1. YbMg₂SbBi (P3m1): SevenNet-l3i5 (machine-learned potential) frequency of the lowest Γ-point optical mode (negative values denote imaginary frequencies) 52.43 cm^-1
2. tantalum selenide (TaSe₂), free-standing 2D crystal: DFT (PBE) work function 5.36 eV